Simulation summary

Compound	System	Functional	Remark	Monolayer formation energy per molecule from the uncoated substrate and the vapor (negative values favorable) [eV]
unpassivated (110) face of rutile-structured TiO₂	ordered monolayer of C6H6O (R-OH → RO* + H*, R = phenyl, H* on a surface anion), 5.23 × 10¹⁴ molecules/cm², 2 per cell	r²SCAN+rVV10 on rev-vdW-DF2 geometries	not checked against measurements; sensitive to the slab's thickness; not every molecule is bonded to the surface; protons moved, so the layer isn't quite the equation's product	-1.21